First-principles data

* Si: the Si(001) surface with 1 As, 1 P and 3 H added, structure 996019: PBEsol energy from the start -3.91 eV